[PET-OMAD-S (machine-learned potential)] CsKMgTe2 in P-4m2: E_form = -0.72 eV per atom